DFT results

According to ωB97X-D3(BJ), gaseous Hf(CH2SiH2CH2SiH2OCH3)(CH3O)2Cp has a dipole moment of 2.64 D.
At the ωB97X-D3(BJ) level, gaseous PtCl2(CO) shows a dipole moment of 1.05 D.